[DFT-r2SCAN] Ca7Cu16S16Zn (No. 5): cell volume per atom = 16.9 Å³ per atom
[r2SCAN+rVV10] Ag8In7HfTe8Se8 (C2): cell volume per atom = 30.5 Å³ per atom
[vdW-DF3-opt2] Nb5Se2 (I4/mmm): cell volume per atom = 18.7 Å³ per atom
[DFT-r2SCAN] Li2Sr2Zn15 (No. 166): cell volume per atom = 16.7 Å³ per atom
[r2SCAN+rVV10] GeS8Sb4 (No. 216): cell volume per atom = 26.0 Å³ per atom
[DFT-r2SCAN] BCSc (No. 194): cell volume per atom = 9.0 Å³ per atom
[r2SCAN+rVV10] B6P (No. 166): cell volume per atom = 8.7 Å³ per atom
[DFT-r2SCAN] NTaZr (No. 156): cell volume per atom = 14.7 Å³ per atom